Computed values

r²SCAN+rVV10 gives monoclinic Li4CuAlSe4 (P2_1) a magnetic moment of 0.00 μB/atom.
DFT (r2SCAN) predicts that K2FeAs2 (Ibam) has a magnetic moment of 0.00 μB/atom.
r²SCAN+U gives ZnFe3O4 (C2/c) a magnetic moment of 0.00 μB/atom.
r²SCAN+U+rVV10 predicts that tetragonal MoO(PO4) (P4/n) (remark: the magnetic order is undecided) has a magnetic moment of 0.14 μB/atom.
r²SCAN+rVV10 predicts that orthorhombic Ga(OH)F2 (Ima2) has a magnetic moment of 0.00 μB/atom.
DFT (r2SCAN) gives rhombohedral YFe2Co3 (R3m) a magnetic moment of 1.66 μB/atom.
DFT (PBE) gives Ta4NbB4 (Immm) a magnetic moment of 0.00 μB/atom.
r²SCAN+rVV10 gives triclinic MnFe2Cl7 (P-1) a magnetic moment of 0.40 μB/atom.
r²SCAN+D4 predicts that triclinic arsenic trioxide (P1) has a magnetic moment of 0.00 μB/atom.
DFT (PBE) predicts that Na4Si2As2O3 (P321) has a magnetic moment of 0.00 μB/atom.
r²SCAN+rVV10 predicts that Cs4MgI6 (Im-3m) has a magnetic moment of 0.00 μB/atom.
r²SCAN+rVV10 predicts that trigonal K2Au3Sb2 (P3m1) has a magnetic moment of 0.00 μB/atom.
DFT (PBE) gives tetragonal CsTl (I4/mmm) a magnetic moment of 0.00 μB/atom.
r²SCAN+U predicts that tetragonal Sr2CuFeO5 (P4/mmm) has a magnetic moment of 0.00 μB/atom.
optB86b-vdW predicts that HgSnF8 (C2/m) has a magnetic moment of 0.00 μB/atom.
r²SCAN+U gives wolframite-type iron vanadate a magnetic moment of 0.00 μB/atom.